DFT results

SnO2 in the amorphous state, one Kr atom, at one cell's bottleneck, in a ring of 5 Sn and 5 O atoms, centred 1.64 Å from the nearest atom of the undisturbed glass, closest contact Kr to O 2.59 Å; r2SCAN on r2SCAN+rVV10 geometries (remark: not checked against measurements; a learned potential made the glass; bonds of the glass change); permeation activation energy EP (maximum along the most favorable pathway through the glass, measured from the free gas): 5.07 eV; diffusion energy barrier ΔE_diff (top of the easiest pathway through the glass, with the lowest-energy site as zero): 3.09 eV
substitutional Sb on the Ru site in amorphous Ru72B28, mean of the per-site values; PBEsol on r2SCAN geometries (remark: not checked against measurements; a learned potential made the glass); substitution energy with bulk Sb and bulk Ru as reference states: 0.69 eV
interstitial Co in H-free amorphous SiOC at 9% C, net charge +1, mean of per-cell minimum-energy sites; DFT (r2SCAN) (remark: the glass is a bond-switching model); q_Bader(Co): 0.83 e; net magnetic moment (spin): 2 μB
alpha-aluminum(III) oxide (space group R-3c), Fe(i) defect, N↑ − N↓ equivalent to 3 μB at q = +1 and 2 μB at q = 0; DFT (r2SCAN) (remark: such barriers missed their lab check, and real ones can be far lower); Marcus activation energy for electron capture by the defect in charge state +1: 0.02 eV
a 5-atom Sb cluster on bare Ge(100), with buckled dimers (p(2×2)), lowest heaped or upright form; r2SCAN+rVV10; minimum Sb-Sb interatomic distance in the cluster: 2.81 Å; shortest distance to a surface Ge atom: 2.63 Å; cluster charge by Bader (QTAIM) partitioning: 0.10 e; Hirshfeld net spin population N↑ − N↓ of the cluster: 0.8 μB; adhesion energy of the cluster to the support, without cluster relaxation energy (positive = attractive): 6.38 eV
hafnium zirconate (HfZrO4) (space group Pc), Al(Hf)–W(Hf), polar orthorhombic phase, Hf and Zr in alternate (001) planes, charge -2, spin 3/2, about C1 symmetry, nucleus: Zr with 7 O at 2.05 to 2.29 Å, 3.42 Å from the atom with the most spin; hybrid DFT (HSE06) (remark: hardly checked against measurements for such a metal; the isotropic part is numerically unsure by about 3 MHz; the isotropic part lacks core polarization); smallest-magnitude principal value of the ⁹¹Zr hyperfine tensor: -3.38 MHz; ⁹¹Zr principal hyperfine coupling constant of intermediate magnitude: -3.86 MHz; largest-magnitude principal value of the ⁹¹Zr hyperfine tensor: -4.55 MHz
amorphous In-Ga-Zn oxide (In:Ga:Zn = 2:1:2), O atom (bonded to 2 In and 1 Ga; 3.32 Å from the defect) at an O vacancy holding one H (charge +1; as H on metal; the missing O was bonded to 2 Ga and 1 Zn; nearest metals Ga at 1.7 Å, Zn at 2.1 Å, Ga at 2.8 Å, Zn at 2.9 Å and In at 3.4 Å); DFT (r2SCAN) (remark: such values missed their lab check; a learned potential made the glass; includes a lasting rearrangement of the glass); ¹⁷O quadrupolar coupling constant C_Q: 6.59 MHz; η (EFG): 0.15
the reaction CH2OH* → CH2* + OH* on Al/Ru-terminated RuAl(110); rev-vdW-DF2 (remark: not checked against measurements); ΔEr (each adsorbed species calculated separately): -1.05 eV
bilayer of ZrSSe (Se-Zr-S from the bottom) on ZrSSe (S-Zr-Se from the bottom) with its upper layer shifted 1/6 of the cell's long diagonal from AbC CbA stacking, sites lettered from the bottom, anions in capitals, AbC AcB is at 1/3; r2SCAN+rVV10 (remark: not checked against measurements); total energy relative to the AbC AcB stacking: 42.21 meV per unit cell; vertical distance between the nearest atomic planes of adjacent layers: 3.472 Å; electrostatic potential jump from the vacuum below to the vacuum above: 15.0 mV
MoO2Br2(ads) → MoOBr2(ads) + O(ads) on Mo(321) at a Si precoverage of 5.4 nm⁻², slab cell with a surface area of 1.11 nm²; RPBE//rev-vdW-DF2 (remark: it may split as it lands); transition-state energy relative to the adsorbed reactant: 0.39 eV
short-circuited Al(111)/wurtzite AlN(0001)/Al(111) capacitor, 8 cation planes thick, fcc Al strained to fit the film, abrupt single-domain model, polarized from bottom to top, with one N vacancy in the layer of cation plane 4 from the bottom, one per 58 Å², neutral cell, planes counted from the interface that the polarization points away from; r2SCAN+rVV10 (remark: not checked against measurements; an electrode reconstructed); average cation Bader charge in cation layer 7: 2.40 e; average cation Bader charge in cation layer 8: 2.08 e
Si substituting for Hf at the (-111) twin boundary in monoclinic HfO2, most stable site, charge 0, one solute atom per 1.32 nm²; DFT (r2SCAN); d_min(Si-O) at the Si solute: 1.63 Å; Si solute charge from Bader analysis: 3.30 e; Voronoi polyhedral volume of the Si solute atom: 7.6 Å³